Simulation summary

TiSiC2 in P3m1 / PET-MAD-S 1.6 (machine-learned potential) / lowest optical phonon at the zone centre (negative if imaginary): 123.0 cm⁻¹